Simulation summary

DFT (r2SCAN) predicts that a Ga-on-Sb antisite defect (Ga_Sb) in zinc-blende gallium(III) antimonide in F-43m (charge -2) (remark: such values missed their lab check, which had only other elements; one k-point can split like atoms by about 0.3 eV) has an initial-state Ga 2p binding-energy shift from the perfect crystal (one atom 0.0 Å from the defect's centre) of -1.90 eV, an initial-state Ga 2p binding-energy shift from the perfect crystal (mean over 4 atoms 2.4 Å from the defect's centre) of -0.92 eV and an initial-state Sb 3d binding-energy shift from the perfect crystal (mean over 11 atoms 4.3 Å from the defect's centre) of -0.44 eV.

one-shot HSE06 on r2SCAN+rVV10 orbitals and geometries gives an antipolar o-Hf0.5Zr0.5O2 (001) film (Pbca, freestanding, 6 cation layers thick) (indexed on a 10.0 × 5.2 × 5.1 Å cell, Hf and Zr in alternate planes, bare, doped with 1 Si for Hf per 53 Å² cell, dopants in the middle layers) (remark: not checked against measurements) a solution energy (taking up α-cristobalite and giving off monoclinic HfO2) of 2.290 eV per Si.

ωB97M-V/C-PCM//B3LYP-D4 predicts that neutral Si–O bond hydrolysis in SiF3–OSi(OH)3 (SiO2 cluster model) in water (6 further explicit waters, in pure water, associative path) (remark: this method missed its lab check) has a Gibbs energy of the reactant complex relative to the separated reactants (25 °C) of 10.2 kJ/mol, a Gibbs energy of the first transition state relative to the separated reactants (Si-O forms, 25 °C) of 18.6 kJ/mol, a Gibbs energy of the first intermediate relative to the separated reactants (adduct, 25 °C) of -0.1 kJ/mol, a Gibbs energy of the second intermediate relative to the separated reactants (adduct, 25 °C) of 1.5 kJ/mol, a Gibbs energy of the third transition state relative to the separated reactants (H transfer, 25 °C) of 28.9 kJ/mol and a Gibbs energy of the third intermediate relative to the separated reactants (adduct, 25 °C) of 22.2 kJ/mol.

DFT (PBEsol) gives a single Al adatom on single-layer WSe2 with its in-plane lattice constant expanded by 3% in both directions (remark: the same calculation in r2SCAN+rVV10 missed its lab check on barriers) a hopping diffusion barrier in the easiest direction of 0.324 eV.

RPBE gives a Si adatom on Pd(111) (remark: not checked against measurements; the slab's magnetism may be an artefact) an adsorption energy from the free atom (negative if bound) of -5.468 eV.

transition-state theory on RPBE//r2SCAN+rVV10 gives the reaction Si2H6(g) → SiH3* + SiH3* (dissociative adsorption; SiH3 goes to the In atom and SiH3 to the P atom) at two bonded surface atoms (bare In and bare P) on bare A face of InP(111) reconstructed with 2×2 periodicity (1.80 nm² cell) (remark: r2SCAN+rVV10 missed its lab check on barriers) a log10 of the rate of crossing the barrier in s⁻¹ (from the gas at 1 Torr, per free site, 400 °C) of -11.8, a log10 of the rate of crossing the barrier in s⁻¹ (from the gas at 1 Torr, per free site, 550 °C) of -9.3 and a log10 of the rate of crossing the barrier in s⁻¹ (from the gas at 1 Torr, per free site, 700 °C) of -7.5.

PBEsol ΔSCF on r2SCAN+rVV10 geometries predicts that an N atom (in C8H17FeN2; bonded to 2 C and Fe; accepting an H bond from O; one of 2 alike) of the adsorbed product of the step O-H* + Fe(iPr-amd)2 → O-Fe(iPr-amd)* + HiPr-amd (iPr-amd = N,N'-diisopropylacetamidinato) on α-cristobalite SiO2(101) with 4.9 single silanols per nm² (coverage 0.61 per nm²) (remark: not checked against measurements; the product may have lower forms; less sure, as electrons probably drifted into a level that the hole pulls down) has a core-level N 1s binding-energy shift (relative to N bonded to 3 H in gaseous NH3) of -2.16 eV.

ωB97X-D3(BJ) gives the gas-phase addition MoO2(acac)2 + BH3 → MoH(O)(BH2O)(acac)2 (acac: acetylacetonate) a reaction entropy at 298 K and 1 bar of -145.7 J/(mol K) and a zero-point contribution to the reaction enthalpy of 13.7 kJ/mol.

ωB97M-V//ωB97X-D3(BJ) predicts that gaseous Cu(hfac)2 (name: bis(hexafluoroacetylacetonato)copper) (remark: not checked against measurements; the double hybrid and the other functionals disagree) has a vertical electron affinity of 2.03 eV.

rev-vdW-DF2 predicts that the reaction CH3CH2I* → CH2CH2I* + H* on Ir(111) precovered with 7.8 CO per nm² (1.03 nm² cell) (remark: not checked against measurements; the layer rearranges into a higher form than its reference, and a lower one may exist) has a reaction energy (each species adsorbed separately) of 0.62 eV.

B2GP-PLYP-D3(BJ)//ωB97X-D3(BJ) predicts that the gas-phase dissociative ionization e⁻ + BMe2Ph → BMe2⁺ + Ph + 2 e⁻ (remark: not checked against measurements) has a thermochemical threshold energy at 0 K of 10.97 eV.

ωB97M-V/SMD//B3LYP-D4 gives F⁻ attack on an Al(OH)F(H2O)-NHAl(OH)2(H2O) cluster representing AlN with Al–N bond rupture in aqueous medium (3 further explicit waters, etchant at 1 mol/L, a path on which the metal first binds the new group) (remark: this method missed its lab check; includes the metal's uptake of water; the metal may hold too few waters; forms with a further bridge, which can be much lower, were left out) an electronic energy of the reactant complex relative to the separated reactants of -79.6 kJ/mol, an electronic energy of the first transition state relative to the separated reactants (Al-F forms and H transfer) of -70.4 kJ/mol, an electronic energy of the intermediate relative to the separated reactants (with the bond whole and a new group other than water on the metal) of -124.7 kJ/mol, an electronic energy of the second transition state relative to the separated reactants (Al-N breaks) of -69.5 kJ/mol and an electronic energy of the product complex relative to the separated reactants of -156.5 kJ/mol.

hybrid DFT (HSE06) predicts that the F-Li pair (F_i–Li_Ga) in hexagonal gallium mononitride (net spin 1 μB at charge -2 and 0 μB at charge -3) (remark: the pair isn't bound at some charges; such values missed their lab check) has an emission width at 0 K (hole capture at charge -3) of 0.44 eV.

ωB97M(2) with measured sublimation enthalpies and rev-vdW-DF2's formation energy of the solid gives the reaction Ti(N(CH3)2)3Cp(g) + 5/2 SiH2Cl2(g) → TiSi2(s) + CpH(g) + 3 CH3NCH2(g) + 1/2 SiCl2(g) + 3/2 H2(g) + 4 HCl(g) (remark: the same calculation in ωB97M-V missed its lab check) a reaction enthalpy at 298 K of 7.25 eV.

ωB97X-D3(BJ) gives gaseous In(NH2)(NHtBu)2⁺ (doublet, cation of: amidobis(tert-butylamido)indium) a lowest Hirshfeld spin population on one tert-butylamido ligand of 0.00 and a highest Hirshfeld spin population on one tert-butylamido ligand of 0.97.

rev-vdW-DF2 gives an ordered monolayer of the phosphonic acid C8H19O3P (R-PO(OH)2 → RPO3H* + H*, R = octyl, H* on a surface anion) on bare tetragonal SrTiO3(001), SrO-ended (2.2 molecules per nm², 2 per cell) (remark: this kind of calculation missed its lab check; protons moved, so the layer isn't quite the equation's product; includes a rearrangement of the surface) a monolayer thickness (from the uncoated surface's top atom to the molecules', not counting H) of 6.3 Å.

DFT (r2SCAN) predicts that wolfram in Pm-3n (A15 structure, in tension along [110], other stresses relaxed) has a true tensile stress (at 1% tensile strain) of 3.23 GPa, a true tensile stress (at 2.5% tensile strain) of 7.77 GPa, a true tensile stress (at 5% tensile strain) of 14.5 GPa, a true tensile stress (at 7.5% tensile strain) of 20.6 GPa, a true tensile stress (at 10% tensile strain) of 26.0 GPa and a true tensile stress (at 12.5% tensile strain) of 30.4 GPa.

ωB97X-D3(BJ) predicts that the gas-phase formation of BBr(OCH3)2 and HBr from BBr2OCH3 and CH3OH by protonolysis has an activation entropy at 298 K and 1 bar (from separated reactants, singlet path) of -173.7 J/(mol K) and a zero-point contribution to the activation enthalpy (from separated reactants, singlet path) of -0.2 kJ/mol.

DD-r2SCAN predicts that the H-P pair (H_i–P_Te) in zinc telluride in F-43m (in its lowest form at each charge) (remark: not checked against measurements) has a relaxation volume (charge 0) of -4.3 Å³, a slope of the formation energy with tensile biaxial strain in the (001) plane (charge 0) of 12 meV/%, a slope of the formation energy with tensile strain under uniaxial stress along [110] (charge 0, minimum over orientations) of -3 meV/% and a slope of the formation energy with tensile strain under uniaxial stress along [110] (charge 0, maximum over orientations) of 15 meV/%.

rev-vdW-DF2//r2SCAN+rVV10 gives the reaction NH2* + H2S → SH* + NH3 (surface group's replacement) on amorphous Si3N4 with 4.3 NH2 and 4.3 NH per nm² (1.16 nm² cell) (remark: not checked against measurements; a higher saddle may lie on the way; its edge-sharing tetrahedra may be unusually reactive; one patch of a glass that a learned potential made; the by-product is still bonded) a reverse barrier (from the adsorbed products) of 0.19 eV.

hybrid DFT (HSE06) predicts that the Y-Nb pair (Y_Hf–Nb_Hf) in monoclinic hafnium(IV) oxide (charge +1, spin 1/2, about C1 symmetry, nucleus: O with 1 Nb at 1.88 Å, 1 Hf at 2.20 Å and 1 Y at 2.23 Å, 2.88 Å from the atom with the most spin) has a principal ¹⁷O hyperfine value (smallest in size) of -0.30 MHz, a principal ¹⁷O hyperfine value (middle in size) of -0.58 MHz, a principal ¹⁷O hyperfine value (largest in size) of -10.3 MHz and a core-polarization part of the isotropic ¹⁷O hyperfine coupling of 2.65 MHz.

CCSD(T)//ωB97X-D3(BJ) predicts that the gas-phase protolysis SiHI2CH3 + HI → SiHI3 + CH4 (remark: the same calculation in ωB97M-V missed its lab check on activation energies; its basis overbinds saddles with such heavy atoms, so the barrier is probably too low) has an activation enthalpy at 298 K (from separated reactants, singlet path) of 192.5 kJ/mol.

r2SCAN+rVV10 predicts that single Cs atom on free-standing monolayer 1H-MoTe2 with a single Mo vacancy (remark: not checked against measurements; assumes that the spin changes freely) has a barrier to pass through the sheet from where it lands of 4.19 eV.

HSE06 on r2SCAN geometries predicts that an O atom (bonded to 3 In and 1 Zn; 3.70 Å from the defect) at an O vacancy with one H 2.7 Å away (charge -1; as H on metal; the missing O was bonded to 1 In, 1 Ga and 1 Zn; the metals nearest to the vacant site are Zn at 1.8 Å, In at 1.8 Å, In at 2.8 Å, In at 2.9 Å and Ga at 3.1 Å) in amorphous multicomponent oxide with In, Ga and Zn cations in a mole ratio of 4:2:3 (remark: such values missed their lab check; a learned potential made the glass; metals trap two of the electrons, and in HSE06 such forms are almost never as stable as charge +1) has a quadrupole coupling C_Q of ¹⁷O of 2.24 MHz.